CoPtZn2 in Fm-3m, (110) surface, 4.2 Å film / PBEsol+DMFT / largest lasting moment of a d shell in the paramagnet: 1.421 μB / largest instantaneous moment of a d shell: 1.725 μB / mass enhancement of the quasiparticles: 5.893